Calculated properties

OH-terminated amorphous SiO2 (4.1 OH nm⁻²), reaction [C4H10O3P]* + Ru(tmm)(CO)3 → [C4H10O3P]Ru(tmm)(CO)2* + CO (Ru(tmm)(CO)3 = tricarbonyl(trimethylenemethane)ruthenium) at a full inhibitor layer of butylphosphonic acid (bound by BuPO3H2 + OH* → PC4H10O3* + H2O; 3.4 per nm²), less one molecule per cell,, supercell area 1.45 nm², p_gas = 10 Pa by transition-state theory on optB88-vdW//r²SCAN+rVV10 (remark: not checked against measurements; an unconfirmed saddle; one patch of a glass that a learned potential made; the slab has a lower form; with estimated vibrations) => log10(net TOF / s⁻¹) at 150 °C, without competing reactions -10.3, log10(net TOF / s⁻¹) at 250 °C, without competing reactions -8.6, log10(net TOF / s⁻¹) at 350 °C, without competing reactions -7.5
second transition state in the aqueous oxidation of the Si-Sb bond of SiH2(OH)-SbH2 (a cluster model of antimony-doped silicon) by H2O2, 3 further explicit waters, etchant at 1 mol/L, multistep oxidation; at this point: Si-Sb breaks by B3LYP-D4/C-PCM => Si–Sb distance to the leaving group 3.536 Å, magnitude of the imaginary frequency ν‡ 48 1/cm